Simulation summary

With HSE, we obtain for AgZrF6 [P-1] a theoretical bandgap of 3.0 eV.

With HSE, we obtain for Mg2HgF6 [Pmn21] a theoretical bandgap of 3.9 eV.

With HSE, we obtain for InGePN4 [I-4] a theoretical bandgap of 3.7 eV.

With HSE, we obtain for KScS2 [R-3m] a theoretical bandgap of 2.8 eV.

With r²SCANh, we obtain for KMnO2 [Pmmn] a theoretical bandgap of 3.5 eV.

Calculations on CsC [Pnma] with HSE yield a theoretical bandgap of 4.3 eV.

With DD-r²SCANH, we obtain for K2P4S11 [P1] a theoretical bandgap of 3.8 eV.

Calculations on Li2ZnGeO4 [Pc] with an optimally tuned hybrid with spin-orbit coupling yield a theoretical bandgap of 6.5 eV.

Calculations on LiBH4 phase III with HSE yield a theoretical bandgap of 6.8 eV.

Calculations on CsRbPa2Se6 [Fm-3m] with DD-r²SCANH with spin-orbit coupling yield a theoretical bandgap of 1.3 eV.

Calculations on Ca2RhNbO6 [P2_1/c] with HSE yield a theoretical bandgap of 1.3 eV.

Calculations on Ba3ZnS4 [P2_1/m] with HSE yield a theoretical bandgap of 3.0 eV.

Calculations on YPd2Ga [Pnma] with r²SCAN yield a theoretical bandgap of 0.0 eV.

With HSE, we obtain for Tl2PbGeSe4 [I-42m] a theoretical bandgap of 1.4 eV.

Calculations on Sr2CuO2Br2 [I4/mmm] with r²SCAN+rVV10 yield a theoretical bandgap of 0.6 eV.

Calculations on LiLa4AuO8 [Cmmm] with HSE yield a theoretical bandgap of 3.4 eV.

With HSE, we obtain for CsBa2I5 [P21/c] a theoretical bandgap of 4.6 eV.

With HSE, we obtain for KFeHfTe4 [Cm] a theoretical bandgap of 0.8 eV.

Calculations on Cs3LiSn4 [P-4m2] (start: r²SCAN) with GW (G0W0@r²SCAN) yield a theoretical bandgap of 1.0 eV.

Calculations on InGaS2 [P6_3mc] with r²SCAN+rVV10 yield a theoretical bandgap of 1.5 eV.

With r²SCAN, we obtain for CoOsAs4 [P2/m] a theoretical bandgap of 0.0 eV.

Calculations on CsNa2AuO2 [Pnnm] with r²SCAN yield a theoretical bandgap of 2.3 eV.

With HSE, we obtain for CuRhTeSe3 [P-1] a theoretical bandgap of 0.0 eV.

With r²SCAN, we obtain for LaPtH5 [P2_1] a theoretical bandgap of 1.7 eV.

With an optimally tuned hybrid, we obtain for portlandite (Ca(OH)2) a theoretical bandgap of 8.2 eV.

Calculations on Rb2CuP [Cmcm] with HSE yield a theoretical bandgap of 1.9 eV.

Calculations on TiNbO4 [I4_1md] with r²SCAN+U yield a theoretical bandgap of 0.7 eV.

With r²SCAN+rVV10, we obtain for Gd(OH)S [P2_1/m] a theoretical bandgap of 3.0 eV.

With HSE, we obtain for Tl3PbInTe3 [Fmm2] a theoretical bandgap of 0.1 eV.

Calculations on KBaY(BO3)2 [R3m] with HSE yield a theoretical bandgap of 5.8 eV.

With HSE, we obtain for ZnMnNCl [P3m1] a theoretical bandgap of 0.0 eV.

With HSE, we obtain for Rh2Sb3P3 [R-3] a theoretical bandgap of 0.1 eV.